First-principles data

ordered Mg<sub>0.5</sub>Zn<sub>0.5</sub>O (R-3m, #166), ε<sub>biax</sub> = -2.4% in the (0001) plane
functional: GGA-PBE
out-of-plane strain ε<sub>⊥</sub> for the (0001) orientation: 1.393 %

AgAu<sub>2</sub>In<sub>2</sub> (P3m1, #156), ε<sub>biax</sub> = +3% in the (0001) plane
functional: PBE+D3(BJ)
out-of-plane strain ε<sub>⊥</sub> for the (0001) orientation: -4.114 %

Al<sub>3</sub>As<sub>3</sub>Mn<sub>6</sub>Zr (P-6m2, #187), ε<sub>biax</sub> = +4.5% in the (0001) plane
functional: GGA-PBEsol
out-of-plane strain ε<sub>⊥</sub> for the (0001) orientation: -1.537 %

CdFMgN (P3m1, #156), ε<sub>biax</sub> = +1.5% in the (0001) plane
functional: GGA-PBEsol
out-of-plane strain ε<sub>⊥</sub> for the (0001) orientation: -1.630 %

PbTe (P6<sub>3</sub>/mmc, #194), ε<sub>biax</sub> = -3% in the (0001) plane
functional: GGA-PBE
out-of-plane strain ε<sub>⊥</sub> for the (0001) orientation: 2.651 %

AlB<sub>5</sub>In<sub>2</sub>N<sub>8</sub> (P3m1, #156), ε<sub>biax</sub> = +1% in the (0001) plane
functional: GGA-PBE
out-of-plane strain ε<sub>⊥</sub> for the (0001) orientation: -0.348 %

Ge5Si2C (P3m1), +0.5% biaxial strain in the (0001) plane
functional: LDA
out-of-plane strain ε<sub>⊥</sub> for the (0001) orientation: -0.189 %

As<sub>2</sub>Ge<sub>2</sub>STe<sub>4</sub> (R3m, #160), ε<sub>biax</sub> = +2% in the (0001) plane
functional: rev-vdW-DF2
out-of-plane strain ε<sub>⊥</sub> for the (0001) orientation: -1.918 %

HfZrCN (R3m), +1.5% biaxial strain in the (0001) plane
functional: GGA-PBEsol
out-of-plane strain ε<sub>⊥</sub> for the (0001) orientation: -0.934 %

ordered In<sub>0.25</sub>Ga<sub>0.75</sub>P (R3m, #160), ε<sub>biax</sub> = -3% in the (0001) plane
functional: GGA-PBEsol
out-of-plane strain ε<sub>⊥</sub> for the (0001) orientation: 1.540 %

As<sub>2</sub>Cu<sub>3</sub>K<sub>3</sub> (R-3m, #166), ε<sub>biax</sub> = -3% in the (0001) plane
functional: r²SCAN
out-of-plane strain ε<sub>⊥</sub> for the (0001) orientation: 2.255 %

Ba<sub>3</sub>N<sub>4</sub>O<sub>9</sub>Si<sub>6</sub> (P3, #143), ε<sub>biax</sub> = +1.5% in the (0001) plane
functional: GGA-PBEsol
out-of-plane strain ε<sub>⊥</sub> for the (0001) orientation: -1.163 %

C<sub>3</sub>InV<sub>4</sub> (P6<sub>3</sub>/mmc, #194), ε<sub>biax</sub> = +4.5% in the (0001) plane
functional: GGA-PBE
out-of-plane strain ε<sub>⊥</sub> for the (0001) orientation: -3.017 %

C<sub>6</sub>TaV<sub>4</sub>W (P-6, #174), ε<sub>biax</sub> = +1.6% in the (0001) plane
functional: r²SCAN
out-of-plane strain ε<sub>⊥</sub> for the (0001) orientation: -0.669 %

1T-PtSe2 (P-3m1), +1.5% biaxial strain in the (0001) plane
functional: PBE+D3(BJ)
out-of-plane strain ε<sub>⊥</sub> for the (0001) orientation: -1.971 %

Al<sub>4</sub>CN<sub>3</sub>Ti<sub>8</sub> (P-3m1, #164), ε<sub>biax</sub> = -1% in the (0001) plane
functional: r²SCAN
out-of-plane strain ε<sub>⊥</sub> for the (0001) orientation: 0.597 %

ordered WSe<sub>1.75</sub>Te<sub>0.25</sub> (P3m1, #156), ε<sub>biax</sub> = -3% in the (0001) plane
functional: PBE+D3(BJ)
out-of-plane strain ε<sub>⊥</sub> for the (0001) orientation: 1.228 %

Bi<sub>2</sub>I<sub>2</sub>MnP<sub>2</sub> (R-3m, #166), ε<sub>biax</sub> = -1.5% in the (0001) plane
functional: rev-vdW-DF2
out-of-plane strain ε<sub>⊥</sub> for the (0001) orientation: 1.023 %

CoMnO<sub>3</sub> (R-3, #148), ε<sub>biax</sub> = +0.8% in the (0001) plane
functional: GGA-PBEsol
remark: not the ground state
out-of-plane strain ε<sub>⊥</sub> for the (0001) orientation: -0.796 %

Cd<sub>2</sub>Mg<sub>6</sub>S<sub>5</sub>Se<sub>3</sub> (P3m1, #156), ε<sub>biax</sub> = +3% in the (0001) plane
functional: GGA-PBEsol
out-of-plane strain ε<sub>⊥</sub> for the (0001) orientation: -2.774 %

ordered Ta<sub>0.25</sub>Nb<sub>0.75</sub>Co<sub>2</sub> (R3m, #160), ε<sub>biax</sub> = -2% in the (0001) plane
functional: GGA-PBE
out-of-plane strain ε<sub>⊥</sub> for the (0001) orientation: 1.471 %

ordered In<sub>0.5</sub>Al<sub>1.5</sub>O<sub>3</sub> (R3, #146), ε<sub>biax</sub> = +2% in the (0001) plane
functional: GGA-PBEsol
out-of-plane strain ε<sub>⊥</sub> for the (0001) orientation: -1.225 %

C<sub>6</sub>Nb<sub>5</sub>Ta (P-6, #174), ε<sub>biax</sub> = +1% in the (0001) plane
functional: r²SCAN
out-of-plane strain ε<sub>⊥</sub> for the (0001) orientation: -0.867 %

SnHf3O8 (P3m1), -0.8% biaxial strain in the (0001) plane
functional: LDA
out-of-plane strain ε<sub>⊥</sub> for the (0001) orientation: 1.104 %